Simulation summary

- Al4As5In2Sb (P3m1, trigonal), fixed In2Al4P5Sb cell: SCAN+rVV10 CBM effective mass 0.33 m0